## glassy TiSi₂O₆, one Ne atom, at one cell's bottleneck, in a ring of 1 Ti, 7 Si and 8 O atoms, centred 1.75 Å from the nearest atom of the undisturbed glass, closest contact Ne to O 2.46 Å
transition-state theory on r2SCAN+rVV10 results
remark: not checked against measurements; a learned potential made the glass; uncertain by an order of magnitude or more; a real film may be far more permeable
log10(P in mol/m/s/Pa) for the given cell, dilute-gas regime, 25 °C: -19.0
log10(P in mol/m/s/Pa) for the given cell, dilute-gas regime, 200 °C: -17.1
log10(P in mol/m/s/Pa) for the given cell, dilute-gas regime, 400 °C: -16.1
log10(P in mol/m/s/Pa) for the given cell, dilute-gas regime, 900 °C: -15.1

## glassy WO₃, one Ar atom
transition-state theory on r2SCAN+rVV10 results
remark: not checked against measurements; a learned potential made the glass; its cells are open ones, with large voids; uncertain by an order of magnitude or more; a real film may be far more permeable; in some cells one of the path's saddles is unconfirmed, so the barrier may be too low, or a lower path may be missing, or the top is approximate, as no saddle converged
lg P at 200 °C (permeability P in mol/(m·s·Pa), dilute permeant, median over 3 cells): -12.2
lg P at 400 °C (permeability P in mol/(m·s·Pa), dilute permeant, median over 3 cells): -12.5